{"compound": "gas-phase oxidative addition RhCp(CO) + SiH2Cl2 → RhH(SiHCl2)Cp(CO)", "method": "PW6B95-D3(BJ)//ωB97X-D3(BJ)", "remark": "the same calculation in ωB97M-V missed its lab check on transition metals' reaction enthalpies", "enthalpy of reaction at 298 K [kJ mol⁻¹]": -219.5}
{"compound": "amorphous InGaZnO4", "system": "O atom (bonded to 1 Ga and 2 Zn at 1.79 to 2.05 Å), defect-free, quenched sample 3", "method": "r2SCAN with semicore states", "remark": "such values missed their lab check; a learned potential made the glass; the sign means little, as η is near 1", "C_Q(¹⁷O) [MHz]": 4.45}